With GGA-PBE, we obtain for a two-dimensional (2D) nanosheet of tungsten telluride (biaxially strained in plane by -0.75%) a work function φ of 4.35 eV.
Calculations on a two-dimensional (2D) nanosheet of HfSnS2Se2 (biaxially strained in plane by -1.5%) with LDA yield a work function φ of 6.03 eV.
With HSE, we obtain for a two-dimensional (2D) nanosheet of GeSc2S2Te2 (biaxially strained in plane by -1%) (remark: doubtful) a work function φ of 5.31 eV.
Calculations on a two-dimensional (2D) nanosheet of MnCoSeTe with LDA (remark: doubtful) yield a work function φ of 4.10 eV.
Calculations on a two-dimensional (2D) nanosheet of VCrCl6 (biaxially strained in plane by +3%) with GGA-PBEsol yield a work function φ of 5.87 eV.
Calculations on a two-dimensional (2D) nanosheet of vanadium diselenide with r²SCAN (remark: doubtful) yield a work function φ of 4.96 eV.
Calculations on a two-dimensional (2D) nanosheet of cerium tritelluride (biaxially strained in plane by -1%) with LDA yield a work function φ of 4.74 eV.
With GGA-PBEsol, we obtain for a two-dimensional (2D) nanosheet of ordered W0.5Mo0.5Te2 a work function φ of 4.45 eV.
With GGA-PBEsol, we obtain for a two-dimensional (2D) nanosheet of MoReS4 (in the MoReSe4 lattice) a work function φ of 4.44 eV.
With LDA, we obtain for a two-dimensional (2D) nanosheet of Al2TeI2 a work function φ of 4.03 eV.
Calculations on a sheet of Si with TPSS yield a work function φ of 4.56 eV.
With GGA-PBEsol, we obtain for a sheet of NbMoTe4 (+1% biaxial strain in its plane) a work function φ of 4.92 eV.
Calculations on a two-dimensional (2D) nanosheet of HfMoSe2Te2 with HSEsol (remark: doubtful: this k-mesh is coarse for a metal) yield a work function φ of 5.17 eV.
Calculations on a sheet of NdLaS6 with HSE (remark: doubtful: this k-mesh is coarse for a metal) yield a work function φ of 6.02 eV.
Calculations on a two-dimensional (2D) nanosheet of germanium with GGA-PBE yield a work function φ of 4.73 eV.
With GGA-PBE, we obtain for a sheet of PbSnGeS4 (remark: doubtful) a work function φ of 6.18 eV.
With GGA-PBEsol, we obtain for a sheet of In2Sb2Se3Te3 (remark: doubtful) a work function φ of 5.35 eV.
With HSEsol, we obtain for a two-dimensional (2D) nanosheet of carbon (remark: doubtful) a work function φ of 4.35 eV.
With rVV10, we obtain for a two-dimensional (2D) nanosheet of Fe2AsI (uniaxial ΔL/L_0 = +1% along the in-plane direction orthogonal to a shortest lattice vector) (remark: doubtful) a work function φ of 5.25 eV.
Calculations on a two-dimensional (2D) nanosheet of ZrSeTe (uniaxial ΔL/L_0 = +1% along the in-plane direction orthogonal to a shortest lattice vector) with LDA yield a work function φ of 5.15 eV.
Calculations on a two-dimensional (2D) nanosheet of Zr2SnPtTe8 with revPBE yield a work function φ of 4.79 eV.
Calculations on a two-dimensional (2D) nanosheet of tungsten diselenide with r²SCAN yield a work function φ of 5.21 eV.
With LDA, we obtain for a sheet of TaS2 a work function φ of 6.17 eV.
Calculations on a two-dimensional (2D) nanosheet of Ti3S2Se4 with GGA-PBEsol yield a work function φ of 5.41 eV.